## GeCr2SiSe6, sheet
PBE results
largest on-site spin moment: 2.859 μB

## ordered Zr₀.₅Ti₀.₅S₂ (P3̄m1)
PBE+D3(BJ) results
a-axis length: 3.510 Å
c-axis length: 11.22 Å